DFT results

| Compound | System | Functional | Lattice constant a [Å] | Lattice constant c [Å] | Density [g/cm³] | Mean distance to the nearest neighbour [Å] | Shortest distance from N to its first shell of neighbours [Å] | Longest distance from N to its first shell of neighbours [Å] | expt. |
|---|---|---|---|---|---|---|---|---|---|
| γ-Nb$_4$N$_3$ | (110)-plane biaxial strain: +1.5% | GGA-PBE | 4.408 | 8.781 | 8.054 | 2.199 | 2.195 | 2.214 | unstrained Nb4N3 (tetragonal ordered, I4/mmm): a = 4.382, c = 8.632 Å; unstrained NbN0.75 (alloy, tetragonal, I4/mmm): density 8.32 g/cm³ (300 K, 42.9 at.% N) |